{"formula": "CuOs2F12", "sg": "P-1", "xc": "r²SCAN+U+rVV10", "absolute local spin moment on Cu including SOC [Bohr magnetons]": 0.78, "absolute local spin moment on Os including SOC [Bohr magnetons]": 1.27}